Simulation summary

| Crystal | Space group | Case | Theory | Remark | Result |
|---|---|---|---|---|---|
| tetragonal WSi2 | - | at a (001) biaxial strain of -2.4% | RPBE | - | density of states within about 0.4 eV of the Fermi level 0.143 states/eV per atom |
| BiRuO3 | R3c | P substituting for O, 16.7% P | PBEsol | doubtful: this method may have relaxed the cell to another structure than the given one | density of states within about 0.4 eV of the Fermi level 0.630 states/eV per atom |
| orthorhombic TiNbSi4 | No. 38 | neutral Ti vacancy, 30-atom host supercell | r²SCAN | - | density of states within about 0.4 eV of the Fermi level 0.292 states/eV per atom |
| tetragonal LaIrIn5 | No. 123 | neutral Ir-on-In antisite defect (12-fold site), 28-atom host supercell | PBE | - | density of states within about 0.4 eV of the Fermi level 0.425 states/eV per atom |
| orthorhombic HfTaNb2N4 | No. 25 | neutral Nb-on-Hf antisite defect, 32-atom host supercell | LDA | - | density of states within about 0.4 eV of the Fermi level 0.270 states/eV per atom |
| hexagonal YNb6Sn6 | No. 191 | Al replacing Sn (site 2 of 3), 16.7% Al substitution | PBE | - | density of states within about 0.4 eV of the Fermi level 0.505 states/eV per atom |
| trigonal SnSi3CGe3 | No. 156 | neutral Ge vacancy (site 2 of 3), 32-atom host supercell | PBEsol | - | density of states within about 0.4 eV of the Fermi level 0.181 states/eV per atom |
| hexagonal close-packed Ti | - | substitutional Zr, substitution level 1/36 | PBE+rVV10L | - | density of states within about 0.4 eV of the Fermi level 1.276 states/eV per atom |
| β-FeB | Pnma | Co substituting for Fe, 12.5% Co | PBE | - | density of states within about 0.4 eV of the Fermi level 0.766 states/eV per atom; spin polarisation near the Fermi level -61.36 %; net spin moment of the cell 7.962 μB; largest spin moment on one atom 1.288 μB |
| trigonal AlIn3N2As2 | No. 156 | - | RPBE | - | density of states within about 0.4 eV of the Fermi level 0.212 states/eV per atom |
| monoclinic Si5C2Ge3 | No. 8 | - | PBE | - | density of states within about 0.4 eV of the Fermi level 0.159 states/eV per atom |
| Hf2ZrTiSe8 | P-3m1 | - | rev-vdW-DF2 | - | density of states within about 0.4 eV of the Fermi level 0.213 states/eV per atom |